Sr2CaMgCl8 (Cmmm) (+1% biaxial strain in the (100) plane) was studied in MACE-MPA-0 (machine-learned potential), where its volume equals 30.3 Å³ per atom.
Within hybrid DFT (HSE06), Ta₃Pd (Pm-3n) is found to have a volume of 17.2 Å³ per atom.
Hf5Mn4Co (P4/mmm) was studied in BLYP, where its DOS within ~0.2 eV of EF equals 1.015 states/eV per atom, its spin polarisation in the vicinity of the Fermi level equals -38.82 % and its largest local magnetic moment (spin contribution) equals 0.727 Bohr magnetons.
Within DFT (PBEsol), Sc₂FeGe₄Sn₂ (I4/mmm) is found to have a ρ of 6.580 g/cm^3, an average nearest-neighbor distance ⟨dNN⟩ of 2.644 angstrom, a lattice constant a of 4.292 angstrom, a unit-cell parameter c of 18.46 angstrom and a mean bond length between the Ge site and its 3 nearest neighbours of 2.514 angstrom.
Y2Ir6B (Fm-3m) (+2% biaxial strain in the (001) plane, other dimensions held) was studied in DFT (PBEsol), where its DOS within ~0.2 eV of EF equals 0.482 states/eV per atom, its strain energy per atom equals 19.97 meV per atom and its average in-plane stress (tensile positive) equals 10.06 GPa.
Within DFT (PBEsol), Nb6IrCo (I4/mmm) (on the lattice of V6IrCo) is found to have a DOS within ~0.2 eV of EF of 0.767 states/eV per atom.
CsHBr₂ (I4/mcm) was studied in DFT (r2SCAN), where its elastic constant C33 equals 14.31 GPa, its elastic constant C44 equals 4.79 GPa, its ν_VRH equals 0.307, its vL (polycrystal) equals 2.251 km/s, its isotropic aggregate VS equals 1.188 km/s and its θD from the mean sound velocity equals 120.9 K.
TiIrCo4 (F-43m) (+2.4% uniaxial strain along [001]) was studied in vdW-DF, where its DOS within ~0.2 eV of EF equals 1.241 states/eV per atom, its spin polarisation in the vicinity of the Fermi level equals -61.01 % and its largest local magnetic moment (spin contribution) equals 1.427 Bohr magnetons.